We ran r2SCAN on a Zn atom (bonded to 4 O; 3.61 Å from the defect) at interstitial H (charge -1; as a hydroxyl; nearest metals Zn at 2.6 Å, In at 2.7 Å, In at 2.7 Å, Ga at 3.0 Å and Ga at 3.3 Å) in low-density amorphous structure of InGaZnO4 at 5.24 grams per cubic centimetre (remark: such values missed their lab check; a learned potential made the glass; metals trap two of the electrons, and in HSE06 such forms are almost never as stable as charge +1; includes a lasting rearrangement of the glass) and found that its quadrupole coupling C_Q of ⁶⁷Zn is 18.0 MHz and its field-gradient asymmetry η is 0.25. When a Zn atom (bonded to 5 O; 3.20 Å from the defect) at interstitial H (charge -1; as H on metal; nearest metals Zn at 1.7 Å, Zn at 1.7 Å, In at 2.5 Å, Ga at 3.0 Å and Zn at 3.2 Å) in amorphous 2:1:1 indium-gallium-zinc oxide is calculated with LAK on r2SCAN geometries (remark: such values missed their lab check; a learned potential made the glass; usually not the lowest form at this charge), the quadrupole coupling C_Q of ⁶⁷Zn is -24.0 MHz. We ran LAK on r2SCAN geometries on a Zn atom (bonded to 4 O; 3.95 Å from the defect) at an O vacancy holding one H (charge -1; as H on metal; the missing O was bonded to 2 Ga and 1 Zn; nearest metals Ga at 1.6 Å, Zn at 2.0 Å, In at 3.0 Å, Zn at 3.2 Å and Zn at 3.4 Å) in amorphous In-Ga-Zn oxide (In:Ga:Zn = 1:1:2) (remark: such values missed their lab check; a learned potential made the glass; it may ionize in a larger cell; metals trap two of the electrons, and in HSE06 such forms are almost never as stable as charge +1; includes a lasting rearrangement of the glass) and found that its quadrupole coupling C_Q of ⁶⁷Zn is -15.6 MHz. When a Zn atom (bonded to 4 O; 2.55 Å from the defect) at interstitial H (charge +1; as a hydroxyl; nearest metals Zn at 2.4 Å, Zn at 2.6 Å, In at 2.7 Å, In at 2.9 Å and Zn at 3.0 Å) in amorphous 5:1:6 indium-gallium-zinc oxide is calculated with LAK on r2SCAN geometries (remark: such values missed their lab check; a learned potential made the glass), the quadrupole coupling C_Q of ⁶⁷Zn is -24.7 MHz. When a Zn atom (bonded to 4 O; 3.18 Å from the defect) at interstitial H (charge +1; as a hydroxyl; nearest metals Zn at 2.3 Å, Zn at 2.4 Å, Zn at 2.5 Å, Zn at 2.7 Å and Zn at 2.7 Å) in amorphous Ga-Zn-O with Ga:Zn = 1:5 is calculated with HSE06 on r2SCAN geometries (remark: such values missed their lab check; a learned potential made the glass; includes a lasting rearrangement of the glass), the quadrupole coupling C_Q of ⁶⁷Zn is 16.2 MHz. We ran r2SCAN on a Zn atom (neighbours O at 1.91, 1.96, 1.96 and 2.15 Å; nearest metal Zn at 2.87 Å; 2.56 Å from the defect) at interstitial H (charge +1; as a hydroxyl; nearest metals Zn at 2.5 Å, Zn at 2.5 Å, Zn at 2.6 Å, Zn at 2.7 Å and Ga at 3.2 Å) in amorphous 1:1:4 indium-gallium-zinc oxide (remark: such values missed their lab check; a learned potential made the glass) and found that its quadrupole coupling C_Q of ⁶⁷Zn is -21.5 MHz and its field-gradient asymmetry η is 0.89. We ran r2SCAN on a Zn atom (bonded to 4 O; 3.11 Å from the defect) at an O vacancy holding two H (charge 0; as two H on metals; the missing O was bonded to 1 In and 3 Zn; nearest metals Zn at 2.1 Å, Zn at 2.1 Å, Zn at 2.3 Å, In at 2.3 Å and Zn at 3.2 Å) in amorphous In-Zn oxide (In:Zn = 1:3) (remark: such values missed their lab check; a learned potential made the glass) and found that its quadrupole coupling C_Q of ⁶⁷Zn is 39.8 MHz and its field-gradient asymmetry η is 0.38. When a Zn atom (bonded to 5 O at 1.95 to 2.36 Å) in amorphous In-Ga-Zn oxide (In:Ga:Zn = 1:3:6) (defect-free, quenched sample 2) is calculated with LAK on r2SCAN geometries (remark: such values missed their lab check; a learned potential made the glass), the quadrupole coupling C_Q of ⁶⁷Zn is 18.9 MHz.